First-principles data

formula	space group	theory	remark	direction-averaged hole mass mh (harmonic mean) [mₑ]
HfGe2SiO8	#71	LAK	-	1.625
AuK2I3Br2	#2	vdW-DF-cx	doubtful	0.128